DFT results

formula & space group & functional & remark & enthalpy of mixing ΔH_mix from the F-43m end members YAg4In and YAu4In [meV/atom] \\
\hline
InAuAg3Y & R3m, no. 160 & DFT-PBEsol & doubtful: it includes the strain energy of another functional's geometry & -22.22 \\